We ran r2SCAN on Li2CdGeSe2Te2 (Fmm2) and found that its formation energy is -0.7 eV/atom.